* InGa₂AlO₆ [Cm, No. 8]: GGA-PBEsol (remark: doubtful) directionally averaged hole effective mass (harmonic mean) 3.760 m_0
* magnesium metasilicate [C2/m, No. 12], +1.5% uniaxial strain along [010]: GGA-PBE directionally averaged hole effective mass (harmonic mean) 2.633 m_0, E(ε) − E(0) 2.180 meV per atom, uniaxial stress (+ tensile, − compressive) 4.460 GPa
* PbCd₅S₂Se₄ [Cm, No. 8], +1.5% uniaxial strain along [010], other dimensions held: GGA-PBEsol (remark: doubtful) directionally averaged hole effective mass (harmonic mean) 0.911 m_0
* RbTlBi₂O₄ [C2, No. 5], +1% uniaxial strain along [100]: PBE+D3(BJ) directionally averaged hole effective mass (harmonic mean) 1.945 m_0
* AlB₇N₈ [Cm, No. 8]: r2SCAN+D3(BJ) (remark: doubtful) directionally averaged hole effective mass (harmonic mean) 1.068 m_0
* CdSnO₂ [P4/nmm, No. 129], at 0.5 GPa: r2SCAN+D3(BJ) directionally averaged hole effective mass (harmonic mean) 0.626 m_0
* BST50 [P4mm, No. 99]: r²SCAN (remark: doubtful) directionally averaged hole effective mass (harmonic mean) 1.229 m_0
* Cd₄Be₃SeTe₆ [R3m, No. 160]: GGA-PBE directionally averaged hole effective mass (harmonic mean) 0.291 m_0
* Ta3N5 [Cmcm], -3% biaxial strain in the (001) plane, other dimensions held: GGA-PBEsol directionally averaged hole effective mass (harmonic mean) 0.495 m_0, E(ε) − E(0) 49.49 meV per atom, direction-averaged in-plane stress σip (positive for tension) -21.89 GPa
* Ba₃SrTa₂O₉ [P-3m1, No. 164], +2% biaxial strain in the (11-20) plane, other dimensions held: AM05 (remark: doubtful) directionally averaged hole effective mass (harmonic mean) 1.820 m_0
* Al2SeS [P-6m2]: PBE+D4 directionally averaged hole effective mass (harmonic mean) 0.490 m_0, G_VRH 21.47 GPa, E_Hill 53.47 GPa, C11 105.8 GPa, C12 27.83 GPa
* CaCl2-type calcium bromide, -2.4% biaxial strain in the (100) plane: vdW-DF-cx directionally averaged hole effective mass (harmonic mean) 0.975 m_0, E(ε) − E(0) 3.710 meV per atom, direction-averaged in-plane stress σip (positive for tension) -0.790 GPa
* CaMgPCl [R3m, No. 160]: GLLB-SC (remark: doubtful) directionally averaged hole effective mass (harmonic mean) 0.630 m_0
* Na₂AgBi₃S₆ [C2/m, No. 12], +1% biaxial strain in the (001) plane, other dimensions held: GGA-PBE directionally averaged hole effective mass (harmonic mean) 0.532 m_0, E(ε) − E(0) 1.716 meV per atom, direction-averaged in-plane stress σip (positive for tension) 1.119 GPa
* half-Heusler ZrCoBi, +4.5% biaxial strain in the (110) plane, other dimensions held: r²SCAN directionally averaged hole effective mass (harmonic mean) 0.347 m_0, E(ε) − E(0) 65.59 meV per atom, direction-averaged in-plane stress σip (positive for tension) 10.65 GPa
* tetragonal zirconia, -0.5% uniaxial strain along [001]: GGA-PBEsol (remark: doubtful) directionally averaged hole effective mass (harmonic mean) 1.642 m_0
* 33R-silicon carbide, -3% uniaxial strain along [11-20]: GGA-PBEsol directionally averaged hole effective mass (harmonic mean) 0.672 m_0, E(ε) − E(0) 14.36 meV per atom, uniaxial stress (+ tensile, − compressive) -15.04 GPa [measured: unstrained SiC (4H, P63mc): hole mass 1 m_e (300 K)]
* Al₂GeSiO₇ [Cm, No. 8]: GGA-PBEsol (remark: doubtful) directionally averaged hole effective mass (harmonic mean) 1.832 m_0
* hafnium tetrachloride [P2/c, No. 13], -0.5% uniaxial strain along [001]: GLLB-SC (remark: doubtful) directionally averaged hole effective mass (harmonic mean) 1.784 m_0
* MgCdZn₂S₄ [Cm, No. 8]: PBE+D3(BJ) directionally averaged hole effective mass (harmonic mean) 0.472 m_0
* Sn₂GeSi₃N₈ [C2, No. 5]: GGA-PBE (remark: doubtful) directionally averaged hole effective mass (harmonic mean) 1.536 m_0
* Al5PAs4 [R3m], +1% biaxial strain in the (0001) plane: revTPSS directionally averaged hole effective mass (harmonic mean) 0.279 m_0, E(ε) − E(0) 2.275 meV per atom, direction-averaged in-plane stress σip (positive for tension) 1.613 GPa
* Ti₄Pt₃NiGe₄ [R3m, No. 160]: optB88-vdW directionally averaged hole effective mass (harmonic mean) 0.811 m_0
* Tl₄Au₆S₅ [P31m, No. 157]: GGA-PBE (remark: doubtful) directionally averaged hole effective mass (harmonic mean) 1.637 m_0
* PbHf₂SiO₈ [Pm, No. 6], on the lattice of TiHf2SiO8: GGA-PBEsol directionally averaged hole effective mass (harmonic mean) 2.626 m_0
* K4TiCO6 [C2]: r²SCAN (remark: doubtful) directionally averaged hole effective mass (harmonic mean) 2.608 m_0
* Bi2SSeTe [R3m]: optB88-vdW directionally averaged hole effective mass (harmonic mean) 0.231 m_0
* Ga4AlP5 [Cm]: GGA-PBE directionally averaged hole effective mass (harmonic mean) 0.231 m_0
* yttrium orthoaluminate [R32, No. 155]: GGA-PBEsol (remark: doubtful) directionally averaged hole effective mass (harmonic mean) 1.678 m_0
* CaCdF₄ [P4/mmm, No. 123], -1.6% biaxial strain in the (100) plane: LDA directionally averaged hole effective mass (harmonic mean) 1.913 m_0, E(ε) − E(0) 3.490 meV per atom, direction-averaged in-plane stress σip (positive for tension) -2.734 GPa
* B₆N₅P [R32, No. 155]: GLLB-SC directionally averaged hole effective mass (harmonic mean) 0.561 m_0
* WSiO₄ [I-4m2, No. 119]: PW91 (remark: doubtful) directionally averaged hole effective mass (harmonic mean) 2.421 m_0